Simulation summary

formula, system, functional, remark, result
bare Ir(111), "Cl atom (bonded to Ti, and to Ir of the surface; one of 3 alike) of intact adsorbed TiCl4, coverage 0.98 per nm²", PBEsol ΔSCF on r²SCAN+rVV10 geometries, "its lab check passed, but had no case like this", binding energy E_b of the chlorine 2p3/2 level with respect to the Fermi energy after calibration to one experimental line 198.25 eV
pristine ruthenium (0001) substrate, "Cl atom (bonded to 3 Ru of the surface) of the adsorbed product of the step HfCl4 → HfCl3* + Cl*, 0.99 nm⁻² coverage", PBEsol ΔSCF on r²SCAN+rVV10 geometries, "its lab check passed, but had no case like this; the product may have lower forms", binding energy E_b of the chlorine 2p3/2 level with respect to the Fermi energy after calibration to one experimental line 198.98 eV
(101) surface of α-cristobalite SiO₂ with a single-silanol density of 4.9 nm⁻², "Cl atom (in Cl4Mo; bonded to Mo; accepting 2 H bonds from O; one of 2 alike) of the adsorbed product of the step O-H* + MoCl5 → O-MoCl4* + HCl, 0.61 nm⁻² coverage", r²SCAN ΔSCF on r²SCAN+rVV10 geometries, "its lab check passed, but had no case like this; the product may have lower forms", Cl 2p3/2 XPS binding energy referred to the vacuum level of the surface before adsorption and calibrated to a single measured peak 204.84 eV
pristine molybdenum (110) substrate, "Cl atom (in Cl3Ta; bonded to Ta) of reacted TaCl5 (split into Cl3Ta (on Mo) and 2 × Cl (on Mo)), 0.89 nm⁻² coverage", PBEsol ΔSCF on r²SCAN+rVV10 geometries, "its lab check passed, but had no case like this; other products may be lower; a charge-transfer final state, so the main line may lie higher", binding energy E_b of the chlorine 2p3/2 level with respect to the Fermi energy after calibration to one experimental line 198.67 eV
pristine copper (111) substrate, "Cl atom (bonded to Hf) of intact adsorbed HfCp2Cl2, 1.14 nm⁻² coverage", r²SCAN ΔSCF on r²SCAN+rVV10 geometries, "its lab check passed, but had no case like this; the hole is probably overscreened in this small cell; a charge-transfer final state, so the main line may lie higher", binding energy E_b of the chlorine 2p3/2 level with respect to the Fermi energy after calibration to one experimental line 199.07 eV
bare amorphous InGaZnO4, "Cl atom (bonded to Cl, and to Zn of the surface) of intact adsorbed Cl2, coverage 0.86 per nm²", HSE06 ΔSCF on r²SCAN+rVV10 geometries, "its lab check passed, but had no case like this; one small patch, and a learned potential made the glass; partly dissociated, with a bond stretched by over 18%; at best metastable, as a reacted form is lower", Cl 2p3/2 XPS binding energy referred to the vacuum level of the surface before adsorption and calibrated to a single measured peak 204.58 eV
"clean NiSi(010) (Pnma setting, b the shortest axis)", "Cl atom (bonded to B, and to Ni of the surface) of intact adsorbed BCl3, 0.89 nm⁻² coverage", PBEsol ΔSCF on r²SCAN+rVV10 geometries, "its lab check passed, but had no case like this; the thin slab distorts; the surface is metastable, as it has a lower form; at best metastable, as a reacted form is lower", binding energy E_b of the chlorine 2p3/2 level with respect to the Fermi energy after calibration to one experimental line 199.29 eV
β-Si3N4(10-10) with 4.5 NH2 and 4.5 NH per nm², "Cl atom (in Cl3Hf; bonded to Hf; accepting an H bond from N; one of 2 alike) of the adsorbed product of the step N-H* + HfCl4 → N-HfCl3* + HCl, coverage 0.76 per nm²", PBEsol ΔSCF on r²SCAN+rVV10 geometries, "its lab check passed, but had no case like this; the product may have lower forms", Cl 2p3/2 XPS binding energy referred to the vacuum level of the surface before adsorption and calibrated to a single measured peak 203.01 eV
clean (110)-oriented NiAl surface, "Cl atom (in C2H6ClSi; bonded to Si, and to Al of the surface) of reacted SiMe2Cl2 (split into C2H6ClSi (on Al and Ni) and Cl (on Al and Ni)), 1.08 nm⁻² coverage", RPBE ΔSCF on r²SCAN+rVV10 geometries, "its lab check passed, but had no case like this; other products may be lower", binding energy E_b of the chlorine 2p3/2 level with respect to the Fermi energy after calibration to one experimental line 199.15 eV
amorphous Al2O3 with 7.2 F per nm², "Cl atom (bonded to Ti; Cl-Ti 2.17 Å) of intact adsorbed TiCl4, coverage 0.90 per nm²", PBEsol ΔSCF on r²SCAN+rVV10 geometries, "its lab check passed, but had no case like this; one small patch, and a learned potential made the glass; the surface is metastable, as it has a lower form; partly dissociated, with a bond stretched by over 18%; a bond of the surface opens", Cl 2p3/2 XPS binding energy referred to the vacuum level of the surface before adsorption and calibrated to a single measured peak 205.16 eV
clean Si(100)-p(2×2) with buckled dimers, "Cl atom (bonded to Si of the surface; 1.6 Å above the adsorbate-free surface's top heavy atom) of reacted InCl3 (split into In (on Si) and 3 × Cl (on Si)), 0.85 nm⁻² coverage", PBEsol ΔSCF on r²SCAN+rVV10 geometries, "its lab check passed, but had no case like this; other products may be lower", Cl 2p3/2 XPS binding energy referred to the vacuum level of the surface before adsorption and calibrated to a single measured peak 203.69 eV
amorphous HfO₂ with a surface OH density of 6.7 nm⁻², "Cl atom (in Cl3Hf; bonded to Hf, and to Hf of the surface) of the adsorbed product of the step O-H* + HfCl4 → O-HfCl3* + HCl, 0.84 nm⁻² coverage", r²SCAN ΔSCF on r²SCAN+rVV10 geometries, "its lab check passed, but had no case like this; one small patch, and a learned potential made the glass; the product may have lower forms", Cl 2p3/2 XPS binding energy referred to the vacuum level of the surface before adsorption and calibrated to a single measured peak 203.26 eV